First-principles data

- SrGaCl (No. 164): r2SCAN+rVV10 depth of a free layer's highest filled level below the vacuum's 4.30 eV, step in the vacuum level across a free layer 0.00 eV, calculated excess of a free layer's band gap over the crystal's 0.00 eV, net moment of a free layer 0 μB per nm²